* orthorhombic CaYAuS₃ (Cmcm): DFT-r2SCAN field gradient Vzz (Ca) 1.35 ×10²¹ V/m², field gradient's asymmetry (Ca) 0.92, quadrupole coupling size (Ca) 1.33 MHz, highest NQR line (Ca) 0.260 MHz, field gradient Vzz (Y) 4.18 ×10²¹ V/m², field gradient's asymmetry (Y) 0.03
* tetragonal Hf₄NbIn₃ (P4/mmm): DFT-r2SCAN electrons per atom (filled shells, Hf 5d) 3.0, band centre from the Fermi level (filled shells, Hf 5d) -1.87 eV, electrons per atom (filled shells, Nb 4d) 4.4, band centre from the Fermi level (filled shells, Nb 4d) -1.53 eV, electrons per atom (filled shells, In 5s) 1.1, band centre from the Fermi level (filled shells, In 5s) -6.41 eV